When the reaction HfCl4 → HfCl3* + Cl* at a full inhibitor layer of pyridine (bound by pyridine → C5H4N* + ½ H2; 4.7 per nm²) on pristine Cu(111) (supercell area 1.48 nm², p_gas = 10 Pa) is calculated with transition-state theory on optB88-vdW//r2SCAN+rVV10 (remark: not checked against measurements; the inhibitors move aside, over an unknown barrier; the product can fall back, so it assumes a further step that takes 1 s; with estimated vibrations), the log10 of the net rate per site in s⁻¹ at 150 °C, ignoring competing reactions is -19.4, the log10 of the net rate per site in s⁻¹ at 250 °C, ignoring competing reactions is -18.0 and the log10 of the net rate per site in s⁻¹ at 350 °C, ignoring competing reactions is -17.0. We ran r2SCAN + Landauer transport on interstitial H at the Σ9 (221)[1-10] symmetric tilt grain boundary in fluorite CoSi2 (number of solute atoms per unit GB area = 2.36 nm⁻²) (remark: this method missed its lab check on pure metals' clean boundaries; may not be converged) and found that its RA_doped − RA_clean is 0.14 fΩ m², its specific resistance (resistance × area) is 2.13 fΩ m², its average probability of electron reflection is 63.3 % and its area-normalized Landauer conductance is 0.2977 ×10¹⁵ S/m². When BNB adsorbed on Mo(321) is calculated with optB88-vdW//rev-vdW-DF2 (remark: the same calculation in rev-vdW-DF2 missed its lab check), the ΔEf (vs. BH3(g), NH3(g), H2(g)) is -3.26 eV. We ran HSE06 ΔSCF on r2SCAN+rVV10 geometries on a C atom (bonded to 3 H and O; one of 4 alike) of gaseous tetramethoxohafnium (Hf(OMe)4) (isolated molecule) (remark: its lab check passed, but lacked some of these elements) and found that its vacuum-referenced C 1s core-level binding energy calibrated against one experimental peak is 292.01 eV and its C 1s chemical shift referenced to the carbon atom bonded to 4 H in the free CH4 molecule is 1.17 eV.